Simulation summary

When Al2NP [R3m] is calculated with GGA-PBEsol, the volume is 14.9 Å³ per atom. When the (110) surface of In4Se3 [Pnnm] (9.3 Å film) is calculated with DFT-LDA, the ionization potential is 4.84 eV. We ran GGA-PBEsol on the (010) surface of Hf3TiN2 [Amm2] (15.0 Å film) and found that its mean distance to the nearest neighbour is 2.149 Å, its distance between the film's outermost nuclei is 14.06 Å and its shortest distance between two atoms is 2.081 Å. We ran GGA-PBE on Nb3TaLi4O12 [R3] and found that its hole mass (harmonic mean over directions) is 2.048 m_e and its energy of mixing from LiTaO3 and LiNbO3 in the R3c structure is 1.624 meV/atom. When a 2D form of 1T-SnSSe (1 layer) is calculated with PBE+D3(BJ), the mean distance to the nearest neighbour is 2.641 Å, the height between the outermost atoms is 3.085 Å and the lattice constant a is 3.745 Å. We ran GGA-PBEsol on a neutral Sn-on-In antisite (site 2 of 3) in SnIn3Au2 [R3m] (24-atom cell) and found that its mean outward shift of the defect site's first shell of neighbours is 0.002 Å and its largest shift of a host atom is 0.023 Å. We ran PET-OMat-S (machine-learned potential) on NiCoFe2 [I-4m2] and found that its elastic constant C44 is 88.13 GPa and its Poisson's ratio (Hill average) is 0.381. We ran MACE-MPA-0 (machine-learned potential) on a neutral Ta vacancy (site 2 of 2) in Ta2WReS8 [Pmm2] (24-atom cell, from the pure elements) (remark: doubtful: it includes the strain energy of another functional's geometry) and found that its formation energy is 5.03 eV. We ran PBE+rVV10L on a 2D form of Pt2PBr [R3m] (2 layers) and found that its calculated smallest direct gap is 0.746 eV. When a neutral Mo vacancy in WMoO6 [P4mm] (32-atom cell, from the pure elements) is calculated with GGA-PBEsol, the formation energy is 15.57 eV. When a neutral Nb-on-Te antisite (next to 3 Nb) in NbWSe2Te2 [P3m1] (24-atom cell, from the pure elements) is calculated with PBE+D3(BJ), the formation energy is 2.32 eV. We ran rSCAN on AlGaSb2(11-20) surface [R3m] (11.0 Å film) and found that its ionization potential is 4.96 eV. When K2AlF5 (potassium pentafluoroaluminate) [P4/mmm] is calculated with r²SCAN, the formation energy is -3.50 eV per atom. We ran r2SCAN+D3(BJ) on a 2D form of BiSbSeTe2 [P2/m] (2 layers) and found that its cleavage energy is 0.32 J/m². When a Nb substitutional on Hf (next to 5 S and 1 Se) in Hf2S2SeTe [Pm] (1 in 8) is calculated with optB88-vdW, the density of states within about 0.4 eV of the Fermi level is 0.426 states/eV per atom. We ran HSE06@PBE on a neutral Ge vacancy (5-fold site) in Hf3Ge3N8 [Imm2] (28-atom cell) and found that its calculated widest gap near the Fermi level is 2.333 eV and its calculated gap between filled and empty levels is 2.333 eV.